| Formula | Symmetry | Case | Theory | Remark | Result |
|---|---|---|---|---|---|
| marcasite FeTe2 | Pnnm | at 4.5 GPa | GGA-PBEsol | - | elastic Debye temperature 388.9 K |
| Ti2IrSi2 | P4/mbm | - | LDA | - | density of states within about 0.2 eV of the Fermi level 0.538 states/eV per atom |
| aluminum orthovanadate | F-43m | under biaxial strain of -1% in the (001) plane | BLYP+U | - | energy relative to the unstrained cell 1.002 meV/atom; mean in-plane stress, positive in tension -0.736 GPa |
| Ta3NbCr2 | P4/mmm | constrained to the Ta3NbMo2 lattice | HISS | without LO-TO splitting | highest zone-center phonon frequency 296 cm-1 |
| CsIrTe2 | R-3m | - | DD-r²SCANH | - | computed smallest direct gap 1.643 eV |
| InGaSSe2 | Cc | - | optB88-vdW | - | formation energy -0.61 eV/atom |
| D022 TaNi3 | - | under biaxial strain of -3.6% in the (001) plane | LDA+SOC | - | density of states within about 0.2 eV of the Fermi level 0.370 states/eV per atom; mean Fermi velocity 4.411 10⁵ m/s |
| TiNb4 | R-3m | - | PET-OMat-S (machine-learned potential) | - | shear modulus (Hill average) 20.66 GPa; Young's modulus (Hill average) 59.28 GPa; elastic constant C11 175.6 GPa; elastic constant C12 134.1 GPa; elastic constant C13 141.0 GPa; elastic constant C33 186.4 GPa |
| Ni3Sn2Pb | R32 | - | HSE06 | - | formation energy -0.17 eV/atom |
| Ga5NSb4 | Cm | - | r²SCAN+SOC | - | density of states within about 0.2 eV of the Fermi level 0.064 states/eV per atom |
| Ca3MnC4 | C2/m | - | HSEsol | - | net magnetic moment 0.33 μB/atom |
| aluminium niobate | Pnc2 | - | SevenNet-l3i5 (machine-learned potential) | - | volume 10.5 Å³/atom |